Simulation summary

WC gives ordered Rb0.5K0.5MnCl3 (Cmmm) (remark: doubtful: it includes the strain energy of another functional's geometry) an E_mix (ref. KMnCl3 and RbMnCl3, both P4/mbm) of 2.016 meV atom⁻¹.